Calculations on Te on Si's site next to interstitial H in diamond cubic Si (space group Fd-3m) (charge +1, C3v symmetry, local vibrational mode: the 2nd highest of 2, a bend or wag of H across its bond to Si, 2-fold degenerate) with r²SCAN yield a harmonic wavenumber of 798 cm-1, a harmonic wavenumber (64-site cell, one k-point) of 818 cm-1 and a harmonic wavenumber (D in place of the defect's H) of 571 cm-1.

Calculations on B on Si's site next to P on Si's site in alpha-quartz SiO2 (space group P3221) (charge 0, C1 symmetry, local vibrational mode: the 2nd highest of 6) with HSE06 at r2SCAN's lattice (remark: its lab check passed, but had no case like this) yield a harmonic wavenumber of 1342 cm-1.

With HSE06 at r2SCAN's lattice, we obtain for interstitial C in monoclinic ZrO2 (space group P21/c) (charge +4, C1 symmetry, local vibrational mode: the 2nd highest of 4) (remark: its lab check passed, but had no case like this; the structure may be metastable in r2SCAN) a harmonic wavenumber of 1476 cm-1.

With r2SCAN+rVV10, we obtain for the band of the skeletal bend at C bonded to two C and N (mixed with the skeletal bend at CH bonded to two C; skeletal bend at Hf bonded to N and six O; the 3rd highest in wavenumber of 4 such; one mode per cell) at the reacting site after the step OH* + aniline → NHPh* + H2O on hydroxylated (1̄11) surface of monoclinic HfO₂ with 2.3 terminal OH/nm² and 2.3 bridging OH/nm² (1.3 nm² surface cell) (remark: such values missed their lab check in r2SCAN+rVV10; the product may have lower forms) a harmonic wavenumber of 496 cm-1 and a harmonic wavenumber with D in place of H of 449 cm-1.

With RPBE at r2SCAN's lattice, we obtain for C on Si's site next to Mg on Si's site in β-Si3N4 (space group P63/m) (charge -2, C1 symmetry, local vibrational mode: the highest of 3 found about its light atoms, mainly a stretch of N-C) (remark: further local modes may be missing) a harmonic wavenumber of 1420 cm-1.

With rev-vdW-DF2, we obtain for the band of the Ge-S stretch of SH bonded to Ge (mixed with the motion of the slab's own bonds; 4 modes per cell) on (2×1)-reconstructed Ge(100) surface with each dimer capped by one SH and one H and all SH on the same side of the row (1.3 nm² surface cell) a harmonic wavenumber (intensity-weighted mean) of 362 cm-1.

With rev-vdW-DF2, we obtain for the band of the Al-O stretch of OH bonded to two Al (mixed with the bend of OH bonded to two Al; 2 modes per cell) at the reacting site after the step O-H* + O-MoF5* → (O)2MoF4* + HF (earlier: MoF6 binds at O-H and loses F as HF) on hydroxylated α-Al₂O₃(0001) surface with 15.3 bridging OH groups per nm² (1.4 nm² surface cell) (remark: such values missed their lab check in r2SCAN+rVV10; the product may have lower forms; less sure, as it couples to atoms that were held) a harmonic wavenumber (intensity-weighted mean) of 687 cm-1.

With ωB97X-D3(BJ), we obtain for gaseous MnBr3⁻ (sextet, anion of: manganese tribromide) a harmonic wavenumber (mode 1 of 6 in ascending order) of 56 cm-1, a harmonic wavenumber (mode 2 of 6 in ascending order) of 57 cm-1, a harmonic wavenumber (mode 3 of 6 in ascending order) of 90 cm-1, a harmonic wavenumber (mode 4 of 6 in ascending order) of 177 cm-1, a harmonic wavenumber (mode 5 of 6 in ascending order) of 287 cm-1 and a harmonic wavenumber (mode 6 of 6 in ascending order) of 287 cm-1.

Calculations on interstitial H next to interstitial N in 4H-SiC (space group P63mc) (4H polytype, charge 0, Cs symmetry, local vibrational mode: the 3rd highest of 8, mainly a stretch of C-N) with r²SCAN yield a harmonic wavenumber of 1292 cm-1, a harmonic wavenumber (¹⁵N in place of ¹⁴N at the defect's N) of 1271 cm-1 and a harmonic wavenumber (¹³C in place of ¹²C at a C 1.09 Å from the defect's H) of 1268 cm-1.

With rev-vdW-DF2, we obtain for the band of the N-C stretch of CH3 bonded to N (mixed with the N-C stretch of CH2 bonded to C and N; skeletal bend at Hf bonded to five N; the highest in wavenumber of 3 such; one mode per cell) at the reacting site after the step N-H* + Hf(NEtMe)4 → N-Hf(NEtMe)3* + HNEtMe on AlN(101̄0) slab with a single H adsorbed on every top-layer N and a single NH₂ on every top-layer Al (0.9 nm² surface cell) (remark: the product may have lower forms) a harmonic wavenumber of 1114 cm-1.

With PBEsol at r2SCAN's lattice, we obtain for the H interstitial next to a substitutional O impurity at the N site in hexagonal gallium mononitride (charge 0, Cs symmetry, local vibrational mode: the 2nd highest of 4) a harmonic wavenumber of 1223 cm-1.